Calculations on a P-for-O substitution in m-HfO2 (charge 0, spin 1/2, on the O site with 3 Hf at a mean 2.08 Å, about C1 symmetry, nucleus: O with 4 Hf at 2.14 to 2.31 Å, 2.98 Å from the atom with the most spin) with PBEsol on HSE06 geometries (remark: this charge is never the stable one) yield a ¹⁷O isotropic hyperfine coupling constant of -12.3 MHz, an electron–nuclear dipolar coupling constant T for ¹⁷O (A∥ = A_iso + 2T) of -3.48 MHz, a nuclear quadrupole coupling constant of ¹⁷O of -0.93 MHz and a net spin within the atom's Voronoi cell of 0.027 electrons.
With r2SCAN + spin-orbit coupling, we obtain for L12 Al3Lu (space group Pm-3m) (remark: not checked against measurements) a G/A (ballistic) across (001) of 0.572 ×10¹⁵ S/m², a G/A (ballistic) across (110) of 0.566 ×10¹⁵ S/m², a G/A (ballistic) across (111) of 0.541 ×10¹⁵ S/m² and an average Sharvin conductance per unit area over all plane orientations of 0.563 ×10¹⁵ S/m².